1. a-InGaZnO₄ obtained at a quenching rate of 270 K ps⁻¹, In atom (bonded to 5 O; 3.99 Å from the defect) at interstitial H (charge -1; as H on metal; nearest metals In at 1.8 Å, Zn at 2.0 Å, Zn at 2.5 Å, Ga at 3.2 Å and Zn at 3.2 Å): r2SCAN (remark: not checked against measurements; a learned potential made the glass; usually not the lowest form at this charge; includes a lasting rearrangement of the glass; without the cell's charged background, about 0.2 eV higher per unit of positive charge; with the core hole its sign may differ) initial-state In 1s core-level binding energy shift relative to the In average in the defect-free film -0.19 eV, initial-state In 1s core-level binding energy shift relative to the same atom in the defect-free structure -0.27 eV
2. amorphous In-Ga mixed oxide with a molar In-to-Ga ratio of 1:1, In atom (bonded to 6 O; 3.98 Å from the defect) at an O vacancy holding two H (charge 0; as two H on metals; the missing O was bonded to 2 In and 1 Ga; nearest metals Ga at 1.9 Å, In at 2.1 Å, In at 2.2 Å, Ga at 3.6 Å and In at 3.7 Å): r2SCAN (remark: not checked against measurements; a learned potential made the glass; with the core hole its sign may differ) initial-state In 1s core-level binding energy shift relative to the In average in the defect-free film 0.62 eV, initial-state In 1s core-level binding energy shift relative to the same atom in the defect-free structure 0.06 eV
3. amorphous multicomponent oxide with In, Ga and Zn cations in a mole ratio of 2:1:1, In atom (neighbours O at 2.02, 2.10, 2.12, 2.14 and 2.17 Å; nearest metal Ga at 3.11 Å), no defects, quench #2: r2SCAN (remark: not checked against measurements; a learned potential made the glass) initial-state In 1s core-level binding energy shift relative to the In average in the defect-free film -0.24 eV
4. amorphous multicomponent oxide with In, Ga and Zn cations in a mole ratio of 10:1:1, In atom (bonded to 5 O; 2.70 Å from the defect) at an O vacancy (charge 0; the missing O was bonded to 4 In; nearest metals In at 1.7 Å, In at 2.3 Å, In at 2.6 Å, In at 2.7 Å and Ga at 3.4 Å): r2SCAN (remark: not checked against measurements; a learned potential made the glass; it may ionize in a larger cell; with the core hole its sign may differ) initial-state In 1s core-level binding energy shift relative to the In average in the defect-free film 0.27 eV, initial-state In 1s core-level binding energy shift relative to the same atom in the defect-free structure 0.22 eV